DFT results

Li3SbS3 (R3m)
functional: DFT-r2SCAN
magnetic moment: 0.00 μB/atom

As2O3Te2Cl8 (P-43m)
functional: r2SCAN+D4
magnetic moment: 0.00 μB/atom

RbTaB6O12 (R-3c)
functional: r2SCAN+rVV10
magnetic moment: 0.00 μB/atom

Rb2K5ZnSn (P-6m2)
functional: DFT-r2SCAN
magnetic moment: 0.00 μB/atom

Y2PdAl (Fm-3m)
functional: DFT-PBEsol
magnetic moment: 0.00 μB/atom

Zr7Zn (Cmm2)
functional: DFT-PBEsol
magnetic moment: 0.00 μB/atom

Na2O2 (P-62m)
functional: DFT-r2SCAN
magnetic moment: 0.00 μB/atom

BaAu4 (I4/mmm)
functional: DFT-r2SCAN
magnetic moment: 0.00 μB/atom

LiGa2 (Imma)
functional: DFT-r2SCAN
magnetic moment: 0.00 μB/atom

SrGa2ThO6 (R3)
functional: DFT-r2SCAN
magnetic moment: 0.00 μB/atom

BaAlSn (P3m1)
functional: DFT-r2SCAN
magnetic moment: 0.00 μB/atom

Si(PO4)(OH) (C2/c)
functional: r2SCAN+rVV10
magnetic moment: 0.00 μB/atom